First-principles data

With r2SCAN, we obtain for Sc6AtO12 (R-3) a CBM effective mass of 43.00 m_0. Calculations on monoclinic lanthanum vanadite with r2SCAN+U yield a second-order elastic constant C46 of -1.4 GPa. With r2SCAN with HSE06 band edges, we obtain for interstitial O in SrY2O4 (Cmcm) (in the growth that favours it most) a formation energy in the +1 charge state with the Fermi level at the valence band maximum of 0.87 eV. Calculations on negative charge carriers (e⁻) in cubic Zn2Ti3O8 with r2SCAN + spin-orbit coupling yield a Seebeck coefficient S at T = 300 K and doping concentration 1e+21 cm⁻³ of -32 μV/K. With r2SCAN+rVV10, we obtain for C10H10AuCl5N2 (Ibam) a Vzz at the Au nucleus of -1.82 ×10²¹ V/m² and an electric field gradient asymmetry η at the gold nucleus of 0.47. Calculations on monolayer Bi2Se3 stacked on monolayer PbI2 with r2SCAN+rVV10 with HSE06 band edges yield a conduction band offset (Bi2Se3 relative to PbI2) of -1.141 eV. Calculations on the 193Ir Mössbauer spectrum of Mg2Ir2Ge (P4/mbm) with r2SCAN yield a quadrupole splitting (QS) at the Ir site of -2.08 mm/s, a Vzz at the Ir nucleus of -13.5 ×10²¹ V/m² and an electric field gradient asymmetry η at the iridium nucleus of 0.04. With r2SCAN, we obtain for Rb2MoO3(SeO3) (Pnma) (300 K) a frequency ω at which the normalized cumulative κL of 100 nm grains reaches 50% of 69 cm^-1. With r2SCAN+rVV10, we obtain for RuVSe4 (P1) an average volume of ruthenium atoms by Bader partitioning of 14.3 Å³, an average volume of vanadium atoms by Bader partitioning of 9.2 Å³ and an average volume of selenium atoms by Bader partitioning of 24.3 Å³. With r2SCAN + spin-orbit coupling, we obtain for LaMnO4 (I41/amd) a magnetic anisotropy energy density of 0.10 MJ/m³ and a magnetic anisotropy ΔE of 0.059 meV per magnetic atom. With r2SCAN, we obtain for Ti2VAuN (P4/mmm) a Vzz at the Au nucleus of -1.52 ×10²¹ V/m², an electric field gradient asymmetry η at the gold nucleus of 0.00, a magnitude of CQ(Au) of 20.2 MHz and a maximum gold nuclear quadrupole resonance (NQR) frequency of 10.1 MHz. Calculations on Al on N's site in AlN (Fm-3m) (in the growth that favours it most) with r2SCAN with HSE06 band edges (remark: further charges may be stable) yield a formation energy in the +4 charge state with the Fermi level at the valence band maximum of 1.96 eV. Calculations on HfNiRu2B (P4/mmm) with r2SCAN + spin-orbit coupling yield a magnetic anisotropy energy density of -0.086 MJ/m³ and a magnetic anisotropy ΔE of -0.012 meV per magnetic atom. Calculations on In_Si in β-silicon triboride (Wyckoff site 8h, x = 0, y = 0.15, z = 0.0) with DD-RSH-CAM yield a (+1/0) charge transition level above the VBM of 0.62 eV, a donor ionization energy (+1/0) of 1.52 eV, an acceptor ionization energy (0/-1) of 1.34 eV and a (0/-1) charge transition level below the CBM of 0.80 eV. With r2SCAN + spin-orbit coupling, we obtain for V4MnRu (Cmmm) a m_orb(Mn) for M ∥ b of 0.014 μ_B, a m_orb(Ru) for M ∥ b of 0.015 μ_B, an orbital contribution to the Mn magnetic moment with spins oriented along the a axis of 0.010 μ_B and an orbital contribution to the Ru magnetic moment with spins oriented along the a axis of 0.015 μ_B. With r2SCAN, we obtain for ScTi2AuN (P4/mmm) a Vzz at the Au nucleus of -2.72 ×10²¹ V/m², an electric field gradient asymmetry η at the gold nucleus of 0.28, a magnitude of CQ(Au) of 36.0 MHz and a maximum gold nuclear quadrupole resonance (NQR) frequency of 18.2 MHz.